Experiment gives MgSnO3 (R-3) a = 5.25, c = 14.09 Å (ilmenite, X-ray diffraction).
Q: What does PBE give for ilmenite-type magnesium metastannate?
A: The ρ_calc is 5.422 g cm⁻³, the avg. NN distance r_NN is 2.064 Å, the a is 5.328 Å, the unit cell dimension c is 14.28 Å and the average nearest-neighbor distance around Sn (CN = 6) is 2.111 Å.

Q: What does PBE give for a neutral O vacancy defect (v_O) in rhombohedral perovskite potassium metaniobate (supercell of 35 atoms)?
A: The theoretical widest DOS gap near the Fermi level E_F is 1.669 eV and the theoretical energy gap between occupied and unoccupied states is 0.000 eV.

Q: What does rSCAN give for monoclinic In1 N6 Sc5 in C2/m, #12?
A: The average electron effective mass is 0.31 mₑ.

Task: estimate the PBE result for a neutral As vacancy defect (v_As) in rhombohedral As1 B1 Ga1 Sb1 in R3m, #160 (supercell of 28 atoms) (remark: doubtful).
Answer: net spin magnetization integrated over the cell 0.481 μ_B and highest spin magnetic moment among all atomic sites 0.166 μ_B

Q: What does r2SCAN+D3(BJ) give for a neutral N vacancy defect (v_N) (3-fold site) in orthorhombic Al2 In1 N3 in Cmc2_1, #36 (48-atom cell, μ_i = μ_i(pure element)) (remark: doubtful: it includes the strain energy of another functional's geometry)?
A: The formation enthalpy is 5.15 eV.

Q: What does r2SCAN give for the (11-20) surface of PbMgSeTe in R3m (4.3 Å film)?
A: The electron affinity (EA) is 3.16 eV.

Task: estimate the PBE result for a neutral Re-on-Mo antisite (Re_Mo) in rhombohedral Mo1 Re1 in R-3m, #166 (supercell of 32 atoms).
Answer: average displacement of first-nearest-neighbor atoms away from the defect site -0.022 Å and largest displacement magnitude among host-lattice atoms 0.023 Å

Q: What does PBEsol give for trigonal As1 Bi7 Se4 in P3m1, #156 (remark: doubtful)?
A: The DOS near E_F (about ±0.4 eV) is 0.447 states/eV per atom.